First-principles data

At the r2SCAN level, ZnGaON (Pca21) shows a wavenumber ν̃ of the most intense IR line of 456 cm⁻¹, an intensity of the strongest infrared line of 692 km/mol, an infrared intensity sum of 2737 km/mol and a highest polar LO phonon frequency of 716 cm⁻¹.